Compound & Symmetry & System & Theory & Remark & Result & experiment \\
\hline
SrB$_6$ & Pm$\bar{3}$m & (110) surface plane, 11.8 Å thick film & TPSS & - & work function 4.75 eV & SrB6 (Pm-3m): work function = 2.67 eV (thermionic emitter) \\
La$_3$Rh$_2$NiSn$_3$ & P$\bar{6}$2m & - & PBEsol+DMFT & - & largest lasting moment of a d shell in the paramagnet 0.049 μB; largest instantaneous moment of a d shell 1.176 μB; mass enhancement of the quasiparticles 1.077 & - \\
Al$_3$BAsP$_3$ & Cm & - & PET-MAD-S 1.6 (machine-learned potential) & - & energy of formation -0.49 eV/atom & - \\
Ba4Cd2As3P & Cm & - & HSE06 & - & calculated band gap 1.36 eV & - \\
Hf5PtZn4 & P4/mmm & (101) surface, 12.9 Å film & PBEsol & - & density of states within about 0.2 eV of the Fermi level 0.750 states/eV per atom & - \\
Pt$_2$NiCu$_9$ & P$\bar{3}$m1 & - & vdW-DF3-opt1 & - & density of states within about 0.4 eV of the Fermi level 0.576 states/eV per atom & - \\
MnFe2PtNi4 & Amm2 & - & PBEsol & - & bulk modulus 209 GPa & - \\
Sr$_2$Cu$_6$As$_5$ & I4/mmm & - & r2SCAN & - & lattice constant a 4.213 Å; lattice constant c 26.21 Å; density 6.647 g/cm³; mean distance to the nearest neighbour 2.592 Å; shortest distance between two atoms 2.474 Å & - \\
TaIr$_{17}$Al$_{54}$ & R3m & - & r2SCAN & - & density of states within about 0.4 eV of the Fermi level 0.169 states/eV per atom & - \\
BaSrCoVO$_6$ & F$\bar{4}$3m & - & RPA@r²SCAN & doubtful: it includes the strain energy of another functional's geometry & energy of formation -2.44 eV/atom & - \\
CaRuO$_3$ & Pnma & (001) surface plane, 10.6 Å thick film & r²SCAN+rVV10 & - & net moment 0.40 μB/atom & - \\
KZnP & P6$_3$/mmc & point defect Ge$_\text{P}$, sublattice concentration 1/8 & r2SCAN & doubtful: the moment doesn't fit the electron count, so bands are partly filled on this k-mesh & net spin moment of the cell 0.556 μB; largest spin moment on one atom 0.117 μB & - \\
Ti$_2$AlO$_5$ & Cmcm & (001) surface plane, 14.5 Å thick film & BLYP+U & - & density of states within about 0.2 eV of the Fermi level 0.511 states/eV per atom & - \\
LaPt$_2$Zn$_2$ & P2/m & point defect Mg$_\text{Zn}$, sublattice concentration 1/12 & r²SCAN+SOC & - & density of states within about 0.4 eV of the Fermi level 0.461 states/eV per atom & - \\
ordered InP$_{0.125}$As$_{0.875}$ & Cm & point defect Sn$_\text{In}$ (site 5 of 8), sublattice concentration 1/16 & r2SCAN & - & calculated gap between filled and empty levels 0.000 eV & - \\
Hf$_3$Zr$_2$S$_9$Te & - & atomically thin sheet & PBEsol & doubtful & ionization energy 5.19 eV & - \\